Computed values

Calculations on the (113) surface of LaNi₂In₂ (P4/nmm) (spin-paired calculation) with r²SCAN yield a surface energy σ of 1.08 J m⁻².
With r²SCAN, we obtain for the (110) surface of L21 Co₂NbAl a surface energy σ of 2.64 J m⁻².